DFT results

- PbRbH₂ (C2): r2SCAN+SOC mean electron mass 0.39 m_e
- AlRbO₂ (I4̄2d): LDA mean electron mass 0.37 m_e